At the r2SCAN+rVV10 with HSE06 band edges level, the 2D heterostructure tin diselenide/tellurium dioxide (remark: this method failed a lab check: barrier for holes) shows a hole barrier from the lower sheet into the upper of -0.133 eV.
At the r2SCAN+rVV10 with HSE06 band edges level, the 2D heterostructure MoxW1−xTe2 (x = 0.25)/zirconium disulfide (remark: unreliable, as it has next to no gap; this method failed a lab check: barrier for holes) shows a hole barrier from the lower sheet into the upper of -1.934 eV.
According to r2SCAN+rVV10 with HSE06 band edges, the 2D heterostructure Bi2Te2S/tin disulfide (remark: this method failed a lab check: barrier for holes) has a hole barrier from the lower sheet into the upper of -1.647 eV.
According to r2SCAN+rVV10 with HSE06 band edges, the 2D heterostructure SnSb2Te4/In2Se3-oct (remark: unreliable, as it has next to no gap; this method failed a lab check: barrier for holes) has a hole barrier from the lower sheet into the upper of -1.695 eV.